Formula, Method, Remark, Result
Pnma GdAlO3 (100) with an Ia-3 In2O3 (110) overlayer, r2SCAN+rVV10, -, work of separation 1.91 J/m²; shortest distance across 2.09 Å; interface dipole 0.07 eV
Pnma GeS (100) with a P63/mmc Ti2AlN (10-10) overlayer, r2SCAN+rVV10, this method failed a lab check: work of separation, work of separation 1.21 J/m²
Fd-3m HfW2(111) on Fddd Ag2SeO4(001), r2SCAN+rVV10, this method failed a lab check: work of separation, work of separation 5.84 J/m²
P21/c La2Si2O7 (001) with a Pnma CoB (001) overlayer, r2SCAN+rVV10, this method failed a lab check: work of separation, work of separation 1.44 J/m²
Pnna SnWO4 (010) with a P-6m2 MoP (0001) overlayer, r2SCAN+rVV10, this method failed a lab check: work of separation, work of separation 1.57 J/m²
Cmcm DyCl3 (001) with a Pm-3m ScF3 (100) overlayer, r2SCAN+rVV10, -, work of separation 0.75 J/m²; shortest distance across 2.18 Å; interface dipole -0.07 eV
P63/mmc TaS2 (0001) with a P63/mmc Hf (0001) overlayer, r2SCAN+rVV10, -, work of separation 3.38 J/m²; shortest distance across 2.51 Å; contact potential -1.51 eV
film of Cu (001) on V-terminated cubic perovskite-structured SrVO3 (001), r2SCAN+rVV10, -, work of separation 1.36 J/m²; work of adhesion (at most twice the metal's surface energy) 1.36 J/m²; contact angle 109 degrees; spacing 2.10 Å